DFT results

Within r2SCAN, from the optical spectrum, Rh2B (space group #62) is found to have a ħω_p (Drude) of 3.28 eV.